First-principles data

crystal, space group, method, result
triclinic CoNiCd2Sb8, P-1, PBE, average distance from Co to its 6 nearest neighbors 2.565 Å
clinopyroxene CaCoSi2O6, -, PBEsol, average distance from Co to its 6 nearest neighbors 2.080 Å
Li3In2CoO6, C2/m, PBEsol, average distance from Co to its 6 nearest neighbors 1.943 Å; average distance from In to its 6 nearest neighbors 2.187 Å
monoclinic MnCo2ZnF8, Pm, PBE, average distance from Co to its 6 nearest neighbors 2.069 Å; average distance from Mn to its 6 nearest neighbors 2.141 Å